r²SCAN gives Cr on B's site in BN (F-43m) (charge +1, 2 unpaired electrons) an off-center displacement of Cr of 0.00 Å.
r²SCAN gives a Cr-on-Ga substitution (Cr_{Ga}) in wurtzite GaN (P63mc) (+1 charge state with 2 unpaired e⁻) an off-center displacement of Cr of 0.02 Å.
r²SCAN predicts that a Cr-on-Al substitution (Cr_{Al}) in α-Al2O3 (charge-neutral, N↑ − N↓ = 3) has an off-center displacement of Cr of 0.03 Å.